Computed values

polar orthorhombic (Pca21) Hf0.5Zr0.5O2 with La on 18.8% of the cation sites and compensating vacancies on 4.69% of the O sites, stress-free, one quasi-random Hf13Zr13La6O61 cell by r²SCAN (remark: not checked against measurements; the polar phase is strongly distorted) -> lattice constant a 5.315 Å, lattice constant b 5.154 Å, lattice constant c 5.215 Å
3C-SiC (F-43m) with Al on 3.12% of the C sites (1.5×10²¹ cm⁻³), periodic array of neutral dopants, at the undoped r2SCAN lattice, no spin-orbit coupling by LAK on r2SCAN geometries (remark: not checked against measurements; the valence band edge is ill-defined) -> calculated mean energy of the lowest majority-spin impurity band in the gap (above the valence band edge) 0.76 eV, calculated bottom of the lowest majority-spin impurity band in the gap (above the valence band edge) 0.60 eV, calculated top of the lowest majority-spin impurity band in the gap (above the valence band edge) 1.23 eV, filling of the lowest majority-spin impurity band in the gap 100 %, share on Al of the lowest majority-spin impurity band in the gap 21 %, share on Al's neighbors of the lowest majority-spin impurity band in the gap 32 %
(111) face of TiN with a full O adlayer, one-third H-capped, occupying the positions of the missing next N layer, Al atom (bonded to 3 Cl, and to O of the surface) of intact adsorbed AlCl3, surface coverage 1.08 nm⁻² by RPBE ΔSCF on r2SCAN+rVV10 geometries (remark: its lab check passed, but had no case like this; an idealized termination; its calibration, in a metal, may not carry over) -> core-level Al 2p3/2 binding energy (from the Fermi level, calibrated to one measured line) 75.17 eV
shandite-type Pd₃Tl₂S₂, r2SCAN-relaxed structure by r2SCAN + Boltzmann transport with a constant relaxation time (remark: this method missed its lab check on Hall coefficients for a constant mean free path; a component's sign depends on the scattering that is assumed) -> ordinary weak-field Hall coefficient at 295 K (negative if electron-like) (field along a) -2.91 ×10⁻¹⁰ m³/C, ordinary weak-field Hall coefficient at 295 K (negative if electron-like) (field along c) 3.05 ×10⁻¹⁰ m³/C, ordinary weak-field Hall coefficient at 295 K (negative if electron-like) (averaged over directions) -0.922 ×10⁻¹⁰ m³/C
monoclinic HfO₂, vacancy on the O sublattice adjacent to a Sn-on-Hf substitution (VO–SnHf), +1 charge state, spin-1/2, at the O site with 3 Hf neighbors at an average distance of 2.08 Å, near-C1 symmetry by r2SCAN on HSE06 geometries (remark: this charge is never the stable one) -> net spin on all the Hf atoms 0.10 electrons, net spin on all the O atoms 0.50 electrons, net spin on all the Sn atoms 0.40 electrons
wurtzite-type Al₀.₇₅Sc₀.₂₅N with yttrium substituted on 8.33% of the cation sites, (0001)-oriented film at +2% epitaxial strain, biaxial, one Al₃₂Sc₁₂Y₄N₄₈ special quasirandom structure, uniform switching through the hexagonal layered (h-BN-type) phase by r2SCAN+rVV10 -> spontaneous polarization (half the charge switched along c) 95.4 μC/cm², mean travel of the anions relative to the cations 0.922 Å, effective charge of an anion over its travel -3.08 e
amorphous Si₃N₄ with 4.3 NH₂ and 4.3 NH per 100 Å² of surface, reaction N-H* + MoO2Cl2 → N-MoO2Cl* + HCl at a full inhibitor layer of acetylacetone (enol) (bound by Hacac + NH2* → C5H7O2* + NH3; 3.4 per nm²), less one molecule per cell,, in-plane cell area 1.16 nm², pressure of the gas 10 Pa by transition-state theory on optB88-vdW//r2SCAN+rVV10 (remark: not checked against measurements; its edge-sharing tetrahedra may be unusually reactive; one patch of a glass that a learned potential made; the slab has a lower form; with estimated vibrations) -> log10 of the net rate per site in s⁻¹, ignoring competing reactions (250 °C) -2.3, log10 of the net rate per site in s⁻¹, ignoring competing reactions (400 °C) -2.1, log10 of the net rate per site in s⁻¹, ignoring competing reactions (550 °C) -1.9
Zn and Ta co-doped wurtzite AlN (4.17% and 2.08% of cation sites, respectively), zero pressure, one Al₄₅Zn₂TaN₄₈ SQS, single-domain state by HSE06 (remark: not checked against measurements) -> piezoelectric constant e33 1.58 C/m², piezoelectric constant e31 -0.59 C/m², piezoelectric constant e15 -0.32 C/m², piezoelectric constant e31,f of a clamped film -1.09 C/m²
adsorbate-free monoclinic ZrO₂(-111), etch step CF3I(g) → CF3 (on 1 O and 1 Zr) + I (on 2 Zr) (CF3I breaking its C-I bond), simulation box with 1.33 nm² in-plane area by r2SCAN+rVV10 -> change in the cell's outward dipole (with the products adsorbed, from the surface before the step) -0.38 e Å
amorphous Al₂O₃ with 7.2 OH per 100 Å² of surface, reaction BuNH2 → C4H10N* + H* (by N-H scission; BuNH2 = butylamine), 1.11 nm² of surface per supercell by HSE06-D3(BJ)//r2SCAN+rVV10 (remark: not checked against measurements; one patch of a glass that a learned potential made; the slab has a lower form) -> reaction energy (from the separated reactants to the adsorbed products) -0.29 eV
the aqueous reaction H3PO4 + Sn(OH)3(OGa(OH)2(H2O)) → P(O)(OH)2(OGa(OH)2(H2O)) + Sn(OH)4, undissociated molecules at 1 mol/L in pure water, no explicit solvent by ωB97M-V/SMD//B3LYP-D4 (remark: checked against only a few measurements) -> Gibbs energy of reaction at 25 °C -38.0 kJ/mol, electronic energy of reaction -29.0 kJ/mol
O-covered Ir(111) (0.25 ML, fcc sites, 2×2), C atom (bonded to H, C and N, and to Ir of the surface) of intact adsorbed pyrrole, surface coverage 0.98 nm⁻² by r2SCAN on r2SCAN+rVV10 geometries (remark: a bond of the surface opens) -> Bader charge of C (ground state) 0.17 e, Bader charge of C (with the core hole, counting its charge) -0.82 e, adsorbate's gain of Bader electrons with the core hole (which overstates the charge transfer) 0.86
reaction Rh(acac)(cod)* → Rh(CH3C(O)CHC(CH2)O)(cod)* + H* on Rh(111) precovered with 5.1 H per nm², 1.57 nm² cell, acac: acetylacetonate, cod: 1,5-cyclooctadiene by harmonic transition-state theory on RPBE//rev-vdW-DF2 (remark: any barrier to entering the layer is left out; may be too fast, as any rise to the separated fragments isn't counted) -> log10 of the reaction probability per collision from the gas (300 °C, if the layer doesn't block it) -16.9
amorphous InZnO_x (In/Zn = 1/2), O atom (bonded to 2 In and 2 Zn at 1.96 to 2.23 Å), non-defective cell, melt-quench realization 1 by LAK on r2SCAN geometries (remark: such values missed their lab check; a learned potential made the glass) -> quadrupole coupling C_Q of ¹⁷O -1.76 MHz
the gas-phase dissociative electron attachment e⁻ + TaCl4(NC4H8) → TaCl3(NC4H8) + Cl⁻, ligand: pyrrolidino by r2SCAN-D4//ωB97X-D3(BJ) (remark: not checked against measurements) -> thermochemical threshold energy at 0 K 0.47 eV
SiO₂(101) surface (α-cristobalite) bearing 4.9 OH/nm² as single silanols, reaction O-Hf(NEtMe)3* + OH → O-Hf(NEtMe)2(NMeCHMe)* + H2O (hydrogen abstraction by a radical; following O-H* + Hf(NEtMe)4 → O-Hf(NEtMe)3* + HNEtMe; the grafted Hf is bonded to one O and one OH of the surface), slab model with a 1.63 nm² lateral cell by r2SCAN+rVV10 -> zero-point correction to the reaction energy (from the separated reactants to the separated products) -0.01 eV
hydrolytic cleavage of the germanium–oxygen bond of the GeO₂ model compound GeCl(OH)₂-OGeH₃ by H₃O⁺ in aqueous acid, explicit solvation by 3 further H2O, 1 mol dm⁻³ etchant, by an associative mechanism by PBE0-D3(BJ)/SMD//B3LYP-D4 (remark: this method missed its lab check) -> Gibbs energy barrier at 25 °C (largest rise from the reactants or any minimum reached first) 51.7 kJ/mol, log10 of the Eyring rate per bond in s⁻¹ (25 °C, 1 mol/L of etchant) 3.7
a-Al₂SiO₅, reaction Si-O + NH3 → Si-NH2 + H-O of one molecule with one Si-O bond, attack on the Si of one SiO4 unit, at a 1.6 Å bond selected for a low-lying product, leaving O shared by 1 Si and 1 Al at an angle of 156° by transition-state theory on r2SCAN+rVV10 (remark: not checked against measurements; a learned potential made the glass; other bonds change too; the highest of 3 saddles; includes the molecule's move from another atom, where it may react more easily; rough, as the saddle's unstable mode wasn't resolved; a higher saddle may lie on the way; no tunnelling or back reaction) -> log10 of the prefactor in s⁻¹ (including the zero-point term, 25 °C) 12.4, log10 of the prefactor in s⁻¹ (including the zero-point term, 400 °C) 12.2, log10 of the prefactor in s⁻¹ (including the zero-point term, 900 °C) 12.0
gas-phase reaction Pd(PMe3)4 → Pd(PMe3)3 + PMe3 by a collision-limit estimate on ωB97M-V//PBE0-D3(BJ) (remark: not checked against measurements) -> log10 of an upper bound on the high-pressure rate constant in s⁻¹ (200 °C) 11.9
SiCl₄ on suspended monolayer hexagonal BN, adsorbed without dissociation, 0.74/nm² by r2SCAN+rVV10 -> deformation energy of the surface 0.00 eV, deformation energy of the adsorbate 0.00 eV, interaction energy of the deformed adsorbate and surface -0.36 eV, nonlocal dispersion term of the adsorption energy -0.25 eV, zero-point energy change on adsorption 0.01 eV, highest harmonic wavenumber of the adsorbate 615 cm-1
wurtzite AlN (P63mc), Au on Al's site by DD-RSH-CAM (remark: spin-orbit coupling matters here, and is left out; less sure for a partly filled d or f shell) -> transition level above valence band (-1/-2) 3.30 eV, transition level below conduction band (-1/-2) 3.10 eV
amorphous In-Ga-Zn-O (In:Ga:Zn = 1:3:2), O atom (bonded to 1 In, 1 Ga and 1 Zn at 1.82 to 2.17 Å), non-defective cell, melt-quench realization 2 by r2SCAN with semicore states (remark: such values missed their lab check; a learned potential made the glass) -> quadrupole coupling C_Q of ¹⁷O 4.95 MHz
diamond cubic Si (Fd-3m), Ge on Si's site next to a vacancy of Si, charge 0, atom: Si with 3 Si at 2.35 to 2.42 Å and 1 Ge at 2.52 Å, 2.5 Å from the defect by r2SCAN ΔSCF (remark: such values missed their lab check; the ground state's spin is unsure; one k-point can split like atoms by about 0.3 eV; the frozen core may make Si's shifts 10 to 20% too large) -> initial-state part of the Si 2p shift (relative to the perfect crystal) 0.23 eV
isolated neutral Zn–Xe atom pair, lowest-energy electronic state found by scalar-relativistic r2SCAN -> highest occupied orbital energy (0.3 Å apart) -3.37 eV, highest occupied orbital energy (0.35 Å apart) -4.83 eV, highest occupied orbital energy (0.4 Å apart) -1.97 eV, highest occupied orbital energy (0.45 Å apart) -3.01 eV, highest occupied orbital energy (0.5 Å apart) -3.08 eV, highest occupied orbital energy (0.6 Å apart) -2.62 eV